With HSE06, we obtain for a substitutional rhodium impurity at the zirconium site in monoclinic zirconium dioxide (space group #14) (charge 0, spin 1/2, about C1 symmetry, nucleus: Zr with 7 O at 2.07 to 2.27 Å, 3.61 Å from the atom with the most spin) (remark: not checked against measurements) a ⁹¹Zr quadrupole coupling constant C$_Q$ of -20.5 MHz and a nuclear quadrupole coupling asymmetry η of 0.78.